tetragonal Al3 In2 Sb5 (#119), neutral In vacancy defect (VIn), 30-atom cell, from the pure elements by DFT-HSE06 (remark: doubtful: it includes the strain energy of another functional's geometry) → formation energy 3.4 eV
cubic Mg1 Pd1 Pt1 Ti1 (#216), neutral Pt vacancy defect (VPt), 32-atom cell, from the pure elements by PET-OMat-S (machine-learned potential) → formation energy 2.5 eV
Rb2TcCl6 (Fm-3m), neutral Tc vacancy, 36-atom cell, from the pure elements by PET-OMat-S (machine-learned potential) → formation energy 6.8 eV
monoclinic Fe3 Ni8 Pt1 (#10), neutral antisite Pt on the Ni sublattice (PtNi) (site 5 of 5), 24-atom cell, from the pure elements by DFT-r2SCAN (remark: doubtful: it includes the strain energy of another functional's geometry) → formation energy 0.2 eV
orthorhombic C1 Si13 (#44), neutral Si vacancy defect (VSi) (site 1 of 7), 28-atom cell, C-rich by PET-OMat-S (machine-learned potential) → formation energy 2.2 eV
Sr2Mg2SiGe (P4mm), neutral Mg-on-Ge antisite, 24-atom cell, from the pure elements by DFT-HSE06 (remark: doubtful: it includes the strain energy of another functional's geometry) → formation energy 2.8 eV
Y2Sc4InN7 (C2/m), neutral Y vacancy, 42-atom cell, from the pure elements by WC (remark: doubtful: it includes the strain energy of another functional's geometry) → formation energy 9.1 eV
SrPdTe (P63/mmc), neutral Pd-on-Te antisite, 24-atom cell, from the pure elements by DFT-PBEsol → formation energy 2.6 eV